Calculated properties

(010) monoclinic La$_6$CO$_5$ surface (No. 12), 5.5 Å thick by r2SCAN+D3(BJ)-ATM -> surface formation energy 1.39 J m-2
(10$\bar{1}$0) hexagonal intermetallic YZr$_3$ surface (No. 194), 11.4 Å thick by r2SCAN -> surface formation energy 1.40 J m-2
(001) monazite-type lead selenate surface, 10.5 Å thick by MACE-MPA-0 (machine-learned potential) -> surface formation energy 0.22 J m-2
(11$\bar{2}$0) rhombohedral intermetallic Co$_5$Cu$_2$ surface (No. 166), 3.7 Å thick by SevenNet-l3i5 (machine-learned potential) -> surface formation energy 2.23 J m-2